- eta-AuSn4 in Ccce, orthorhombic, (001) surface, 6.5 Å thin film: PBEsol average DOS within approximately ±0.2 eV of the Fermi level 0.451 states/eV per atom